First-principles data

Crystal, Symmetry, System, Functional, Remark, Result
GeSi2, #15, -3.6% biaxial strain in the (001) plane, PET-OMAD-S (machine-learned potential), -, volume 19.7 A^3/atom
Ag3Cu3Sn2, #25, +1% biaxial strain in the (001) plane, PBEsol, doubtful, strain-induced change in total energy 0.947 meV/atom